Simulation summary

Q: What does r2SCAN give for Na2CdZnBr4 (sodium cadmium zinc bromide) (space group I-42m)?
A: The calculated E_gap is 2.08 eV.

Task: estimate the r2SCAN result for Y3WN5 (space group P3121).
Answer: theoretical density 6.69 g/cm3, energy above the convex hull of competing phases 103 meV per atom and cohesive energy (E_coh) 6.37 eV/atom

Task: estimate the r2SCAN+rVV10 result for Ta4TiSe5S3 (space group P63mc).
Answer: ΔE_f -1.18 eV/atom

Task: estimate the r2SCAN+rVV10 result for Sn2O (tin oxide) (space group P21/c).
Answer: theoretical density 6.64 g/cm3, energy above the convex hull of competing phases 76 meV per atom, cohesive energy (E_coh) 4.16 eV/atom and Fermi-level density of states 0.23 per eV per atom

Q: What does r2SCAN+rVV10 give for Cu2VS2 (copper vanadium sulfide) (space group P63/mmc)?
A: The magnetic moment is 0.00 μ_B/atom.

Task: estimate the r2SCAN result for Mn2Si3O8 (space group P-1).
Answer: K_0 72 GPa

Q: What does r2SCAN give for B2 CoTi?
A: The cell volume per atom is 13.3 Å3/atom.

Task: estimate the r2SCAN result for BiInO3 (space group Pna21).
Answer: ΔE_f -1.54 eV/atom

Q: What does r2SCAN give for IrCuSi2 (space group P21/m)?
A: The ΔE_f is -0.36 eV/atom.

Q: What does PET-MAD, harmonic, on a structure that the potential relaxed and DFT didn't give for La2Pd2S5 (lanthanum palladium sulfide) (space group P42/m)?
A: The lowest Γ-point optical phonon frequency from a machine-learned potential (negative if imaginary) is 60 cm⁻¹, the highest Γ-point phonon frequency without LO-TO splitting (machine-learning potential) is 347 cm⁻¹, the minimum phonon frequency over cell-doubling q-points with a machine-learned interatomic potential (negative values denote imaginary frequencies) is 24 cm⁻¹, the largest imaginary phonon frequency from a machine-learning potential (given as negative, 0 if none) is 0 cm⁻¹, the maximum phonon frequency (machine-learning potential) is 347 cm⁻¹ and the mean phonon frequency ⟨ω⟩ (MLIP) is 190 cm⁻¹.

Task: estimate the r2SCAN result for Co3Ni3Cu intermetallic (space group P2/m).
Answer: theoretical density 9.21 g/cm3, energy above the convex hull of competing phases 9 meV per atom, cohesive energy (E_coh) 4.59 eV/atom and Fermi-level density of states 0.58 per eV per atom

Task: estimate the r2SCAN result for CaCuVOF6 (space group Ima2).
Answer: maximum on-site magnetic moment 0.71 Bohr magnetons, magnetisation μ_0M 0.00 T, magnitude of the spin polarisation of the Fermi-level density of states 100 % and energy change from FM to the most stable non-FM ordering -29 meV per magnetic atom

Q: What does r2SCAN+rVV10 give for La2Yb2Te5 (lanthanum ytterbium telluride) (space group I4/mmm)?
A: The cell volume per atom is 35.4 Å3/atom.

Task: estimate the r2SCAN result for LaScHfO5 (space group Pnnm).
Answer: ΔE_f -3.63 eV/atom

Task: estimate the r2SCAN result for Cu3Zn2O5 (space group C2).
Answer: cell volume per atom 11.2 Å3/atom

Q: What does r2SCAN give for Mn4CoIr intermetallic (space group P4/mmm)?
A: The theoretical density is 9.79 g/cm3, the energy above the convex hull of competing phases is 23 meV per atom, the cohesive energy (E_coh) is 4.42 eV/atom and the Fermi-level density of states is 0.21 per eV per atom.